r2SCAN gives delta′-niobium mononitride (under biaxial strain of +2% in the (0001) plane, other dimensions fixed) a ρ0λ within the basal plane of 27.54 10⁻¹⁶ Ω m², a ρλ figure of merit for c-axis transport of 19.05 10⁻¹⁶ Ω m², a strain energy per atom of 21.22 meV/atom and an average in-plane stress (tensile positive) of 15.23 GPa.

PBEsol gives trigonal CuNiAl3 (space group P3m1, no. 156) a ρ0λ within the basal plane of 13.09 10⁻¹⁶ Ω m², a ρλ figure of merit for c-axis transport of 18.09 10⁻¹⁶ Ω m², a ν_VRH of 0.225, a polycrystalline P-wave velocity of 7.142 km/s, a vt (polycrystal) of 4.256 km/s and a θD^el of 582.8 K.